Computed values

Within DFT (PBE), AlGa2O6Sc (space group Cm) is found to have a shortest distance from Ga to its first shell of neighbours of 1.848 Å and a longest distance from Ga to its first shell of neighbours of 2.002 Å.
Within PBE+D3(BJ), GaIn2S2Te2 (space group Pm) is found to have a shortest distance from Ga to its first shell of neighbours of 2.268 Å and a longest distance from Ga to its first shell of neighbours of 3.102 Å.
Within DFT (PBEsol), YScGaN3 (space group Cm) is found to have a shortest distance from Ga to its first shell of neighbours of 2.005 Å and a longest distance from Ga to its first shell of neighbours of 2.465 Å.
Within DFT (PBEsol), GaInO3 (space group Cm) is found to have a shortest distance from Ga to its first shell of neighbours of 1.874 Å and a longest distance from Ga to its first shell of neighbours of 2.090 Å.
AsGaInP (space group Cm) was studied in DFT (PBEsol), where its shortest distance from Ga to its first shell of neighbours equals 2.358 Å and its longest distance from Ga to its first shell of neighbours equals 2.515 Å.
Al3AsGa3N5 (space group Cm) was studied in DFT (PBE), where its shortest distance from Ga to its first shell of neighbours equals 1.965 Å and its longest distance from Ga to its first shell of neighbours equals 2.055 Å.
Within DFT (PBE), In3GaAlSb5 (space group Cm) is found to have a shortest distance from Ga to its first shell of neighbours of 2.697 Å and a longest distance from Ga to its first shell of neighbours of 2.734 Å.
BiGaRu2 (space group P21) was studied in r2SCAN meta-GGA, where its shortest distance from Ga to its first shell of neighbours equals 2.518 Å and its longest distance from Ga to its first shell of neighbours equals 3.267 Å.
AlGaO3 (space group Cm) was studied in DFT (PBEsol), where its shortest distance from Ga to its first shell of neighbours equals 1.822 Å and its longest distance from Ga to its first shell of neighbours equals 2.046 Å.
Al2GaInO6 (space group Cm) was studied in DFT (PBE), where its shortest distance from Ga to its first shell of neighbours equals 1.889 Å and its longest distance from Ga to its first shell of neighbours equals 1.945 Å.
Within DFT (PBEsol), InGa2Al3P6 (space group Pm) is found to have a shortest distance from Ga to its first shell of neighbours of 2.352 Å and a longest distance from Ga to its first shell of neighbours of 2.377 Å.
Within r2SCAN+D3(BJ), Ga2In6Se5Te3 (space group Pm) is found to have a shortest distance from Ga to its first shell of neighbours of 2.502 Å and a longest distance from Ga to its first shell of neighbours of 2.659 Å.